[r²SCAN+rVV10] orthorhombic BiSrO2Cl (Cmcm): energy separation to the next conduction band at the CBM = 0.76 eV, minimum splitting between the top two valence bands near the VBM = 0.33 eV, lowest hole effective mass in any crystal direction = 1.01 m_e, splitting between the spin-up and spin-down valence band maxima = 0.00 eV, splitting between the top two valence bands at the VBM = 0.42 eV
[r2SCAN] tetragonal Sn2Zr3 (111) (P4/mbm): specific surface energy = 1.5 J m⁻²
[r2SCAN] tetragonal Al47CrSc16 (I4/mmm) (remark: the magnetic order is undecided): largest atom-resolved magnetic moment = 3.58 μB, magnetization = 0.04 T, Fermi-level spin polarization magnitude = 3 %, energy of the lowest non-ferromagnetic order relative to the ferromagnetic state = 1 meV per magnetic atom
[a search for hops corrected in HSE06 (with a learned potential, which alone relaxed some or all structures)] In2Ge2O7 (Fd-3m): V_O diffusion barrier E_mig for transport in all three directions at the HSE06 level = 0.50 eV